[r2SCAN meta-GGA] RbK(BF4)2 (R-3m): modulus of rigidity (G) = 7 GPa, modulus of elasticity = 20 GPa
[HSEsol] RbNaZnS2 (C2/c): calculated direct band gap = 3.40 eV, ρ = 3.18 g/cm³, energy relative to competing phases = 13 meV per atom
[r2SCAN meta-GGA] Cr2H(NH2)5 (P1): maximum local magnetic moment = 2.20 μ_B, saturation magnetisation μ_0M_s = 0.00 T, energy by which FM order is favored over the best competing order = -134 meV per magnetic atom
[r2SCAN+rVV10] CdV2O5 (Pmmn): ρ = 5.04 g/cm³, energy relative to competing phases = 19 meV per atom, cohesive energy (E_coh) = 5.53 eV per atom